Cs2Al2SO3 [R-3m] was studied in PBE, where its volume equals 21 Å³/atom.